cyclo[C(CHCH2)CHCHCHCHCH]* → cyclo[C(CHCH)CHCHCHCHCH]* + H* on Ru(10-15) by RPBE//rev-vdW-DF2 (remark: not checked against measurements) → ΔE_rxn (species adsorbed separately) 0.14 eV
MeOH adsorbed on amorphous Al2O3 with 7.2 F per nm², coverage 0.90 × 10¹⁴ cm⁻², molecular state by r2SCAN+rVV10 (remark: one small patch, and a learned potential made the glass; the surface is metastable, as it has a lower form) → slab deformation energy 0.39 eV, distortion energy of the adsorbate, E_dist,ads 0.05 eV, adsorbate-surface interaction energy relative to the deformed fragments -2.02 eV, nonlocal dispersion component of E_ads -0.16 eV, ΔZPE_ads 0.09 eV, highest normal-mode wavenumber of the adsorbate in the harmonic approximation 3782 cm^-1
the reaction MoF* + H* → Mo* + HF* on Si-terminated hexagonal MoSi2(10-11) by r2SCAN+rVV10//rev-vdW-DF2 (remark: this method puts whole depositions too far uphill) → ΔE_rxn (species adsorbed separately) 2.49 eV
Al1 Pd1 (P213), native palladium interstitial by r2SCAN + dilute-defect thermodynamics (remark: not checked against measurements) → effective E_f of the defect in stoichiometric material at low T 3.54 eV
clean (110) facet of Mo, tetrakis(dimethylamido)hafnium adsorbed on a full inhibitor layer of butylphosphonic acid (bound by BuPO3H2 → PC4H10O3* + ½ H2; 5.9 per nm²), 10 Pa gas pressure, 1.54 nm² cell by transition-state theory on rev-vdW-DF2//r2SCAN+rVV10 (remark: not checked against measurements; with estimated vibrations) → common logarithm of the fraction of sites occupied by the intact molecule at equilibrium at 250 °C, disregarding reactions -11.5
corundum-type gallium oxide, interstitial titanium atom by hybrid DFT (HSE06) (remark: a lower state may be missing; the guest may have taken a host atom's site; a further charge may be stable; this method missed its lab check) → most positive thermodynamically stable charge state 4 e
surface step SiN(CH3)2* + H* → HN(CH3)2* + Si* over Ni/Si-terminated NiSi(111) by r2SCAN+rVV10//rev-vdW-DF2 (remark: the same calculation in rev-vdW-DF2 missed its lab check; the saddle is only one stage's, and another may be higher; a much lower path may exist; DFT didn't follow the whole path) → reaction barrier referenced to the separately adsorbed reactants 2.14 eV
amorphous HfO2 with 6.7 OH groups/nm², surface Hf atom (bonded to 5 O, and to F of the adsorbate; 1.3 Å below the adsorbate-free surface's top heavy atom) beside reacted F2 (split into 2 × F (on Hf)), 0.84 nm⁻² coverage by r2SCAN+rVV10 (remark: one small patch, and a learned potential made the glass; other products may be lower) → d_min(Hf–O) 1.98 Å, max. Hf-O bond distance 2.19 Å, r(Hf_surf–F_ads) 2.01 Å
β-silicon nitride, platinum atom occupying a silicon lattice site, RTA at 300 K, 1×10²⁰ cm⁻³ defects in the -4 charge state, Pt displaced from the lattice site on relaxation, without phonon–carrier scattering by HSE06 (partly with r2SCAN force constants) + T-matrix and Boltzmann transport (remark: the same calculation in r2SCAN missed its lab check on dopants that give free carriers; the defect's scattering is probably a little low; this method makes the pure crystal's conductivity far too high) → 50% accumulation frequency of the lattice thermal conductivity 4.7 THz, phonon mean free path at 50% cumulative thermal conductivity 42 nm
OH adsorbate on an unpassivated Si0.5Ge0.5(100) substrate, p(2×2) buckled-dimer reconstruction, coverage 0.82 × 10¹⁴ cm⁻², molecular state by r2SCAN+rVV10 (remark: one random arrangement of the alloy) → length of the shortest adsorbate-to-surface O-Si bond 1.65 Å, maximum change in O–H bond length upon adsorption -0.011 Å
hexagonal wurtzite Ga0.75Sc0.25N with compensating cation and N vacancies at sublattice site fractions of 4.17% and 4.17% respectively, fully relaxed, single Ga34Sc12N46 SQS by DFT (r2SCAN) (remark: not checked against measurements) → electromechanical coupling factor kt² 2.0 %
SiCl adsorbate on Ru/Si-terminated RuSi(110) in the CsCl structure by optB88-vdW//rev-vdW-DF2 (remark: the same calculation in rev-vdW-DF2 missed its lab check) → formation energy relative to SiH4(g), HCl(g) and H2(g) -1.45 eV
the reaction CH2N* → CH2* + N* on Al/Ir-terminated IrAl(110) by r2SCAN+rVV10//rev-vdW-DF2 (remark: not checked against measurements) → ΔE_rxn (species adsorbed separately) 0.80 eV
S at the metal/ceramic-type coincidence boundary joining Ir(111) to the Si-terminated (111) face of 3C-SiC, solute in place of Ir, 0.7 Å away from the interface plane, areal density one solute per 0.77 nm², 4:3 cell matching, rotation angle 30°, SiC in-plane strains of 1.9% and 1.9% by DFT (r2SCAN) (remark: not checked against measurements; an idealized interface, with no sites tried inside the SiC) → solute segregation energy, referenced to a substitutional site in bulk Ir (negative values favour segregation) -1.23 eV
amorphous In-Ga-Zn-O (In:Ga:Zn = 1:3:2), Ga atom (bonded to 4 O; to 5 O without the defect; 2.34 Å from the defect) at interstitial H (charge -1; as a hydroxyl; nearest metals Ga at 2.3 Å, Zn at 2.6 Å, Ga at 2.7 Å, Zn at 2.9 Å and Zn at 3.3 Å) by DFT (r2SCAN) (remark: such values missed their lab check; a learned potential made the glass; metals trap two of the electrons, and in HSE06 such forms are almost never as stable as charge +1) → ⁷¹Ga quadrupolar coupling constant C_Q 27.9 MHz, electric-field-gradient (EFG) asymmetry η 0.60
amorphous In-Ga-Zn oxide (In:Ga:Zn = 2:1:1), Zn atom (bonded to 5 O at 1.95 to 2.44 Å), defect-free, quenched sample 2 by LAK on r2SCAN geometries (remark: such values missed their lab check; a learned potential made the glass; the sign means little, as η is near 1) → ⁶⁷Zn NMR quadrupolar coupling parameter C_Q 27.0 MHz